{"compound": "V2CoNi2Si4", "space_group": "P3m1", "system": "copper replacing nickel (next to 2 Si and 6 V), 1 out of 8", "method": "PBEsol", "lattice parameter along the a axis [angstrom]": 3.746, "lattice parameter c [angstrom]": 9.809, "average of the 8 shortest interatomic distances from the doping site [angstrom]": 2.438, "volume change per atom [%]": 0.251}
{"compound": "BaPdP", "space_group": "P63/mmc", "method": "r²SCAN", "lattice parameter along the a axis [angstrom]": 4.211, "lattice parameter c [angstrom]": 9.537, "density [g/cc]": 6.229, "average nearest-neighbor distance ⟨dNN⟩ [angstrom]": 2.756, "smallest interatomic separation [angstrom]": 2.431}
{"compound": "Mg2Rh2Al", "space_group": "P4/mbm", "method": "r²SCAN", "lattice parameter along the a axis [angstrom]": 6.299, "lattice parameter c [angstrom]": 4.126, "density [g/cc]": 5.709, "average nearest-neighbor distance ⟨dNN⟩ [angstrom]": 2.523, "smallest interatomic separation [angstrom]": 2.419}
{"compound": "SnGe11", "space_group": "Pm", "system": "aluminum replacing germanium (site 1 of 11), 1 out of 44", "method": "r²SCAN", "lattice parameter along the a axis [angstrom]": 7.052, "b lattice parameter [angstrom]": 4.061, "lattice parameter c [angstrom]": 9.985, "average of the 4 shortest interatomic distances from the doping site [angstrom]": 2.478, "volume change per atom [%]": 0.016}